{"formula": "W2Ta", "sg": "No. 227", "xc": "PET-MAD-S 1.6 (machine-learned potential)", "longitudinal sound speed in the polycrystalline material [km s⁻¹]": 4.697, "transverse wave speed cT in a polycrystalline solid [km s⁻¹]": 2.445, "elastic Debye temperature θD [K]": 316.5}
{"formula": "Ru4UB", "sg": "No. 191", "xc": "LDA", "calculated band gap [eV]": 0.00}
{"formula": "TiNbMo6", "sg": "P4/mmm", "case": "+3% shear strain between [110] and [001]", "xc": "rMS-RPBEl", "DOS near EF (about ±0.2 eV) [states/eV per atom]": 0.598}
{"formula": "NbAu3Te4", "sg": "No. 111", "xc": "r²SCAN", "theoretical density [g/cm³]": 8.594, "average nearest-neighbor distance [Å]": 2.720}